rock-salt SrSe [Fm-3m], (110) surface, 13.2 Å film; PBEsol+D3(BJ); ionization potential: 4.12 eV
bismuth, slab model of the (0001) surface, thickness of about 8 Å, with substitution of the outermost Bi by Sn; PBE+SOC; density of states within about 0.2 eV of the Fermi level: 0.775 states/eV per atom
strontium magnesium molybdate [I4/m, tetragonal], neutral antisite Sr on the Mg sublattice (Sr$_{\mathrm{Mg}}$), 40-atom host supercell; PBE; mean outward shift of the defect site's first shell of neighbours: 0.173 Å; largest shift of a host atom: 0.328 Å
AuAlAsBr [Cc]; PBEsol; formation energy: -0.36 eV per atom
TiIrSi(010) slab [Pnma, orthorhombic], slab thickness = 7.7 Å; PBEsol; work function: 4.73 eV
HfZrSnSe$_6$, neutral Hf vacancy defect (Vac$_{\mathrm{Hf}}$) in a sheet, 36-atom host supercell; PBEsol; height between the outermost atoms: 3.263 Å; mean outward shift of the defect site's first shell of neighbours: 0.052 Å; largest shift of a host atom: 0.167 Å
Mo3WS8, sheet; PBE; ionization potential: 5.91 eV
β-Si3N4 [P63/m], Ga substituting for Si, 1 in 12; MACE-MPA-0 (machine-learned potential); substitution energy: 3.08 eV
MgCd$_3$O$_4$(010) slab [Amm2, orthorhombic], slab thickness = 12.9 Å; PBEsol; surface energy: 0.78 J/m²
SiGe [P$\bar{6}$m2, hexagonal], Bi at the Ge position (Bi$_{\mathrm{Ge}}$), biaxial ε$_∥$ = +0.8% on (0001), doping level 1/18; r2SCAN; substitution energy: 1.58 eV
ScInGa2O6 [R3]; SevenNet-l3i5 (machine-learned potential); formation energy: -2.15 eV per atom
α-quartz germania(0001) slab [P3$_2$21, trigonal], slab thickness = 5.8 Å; LDA; electron affinity: 6.33 eV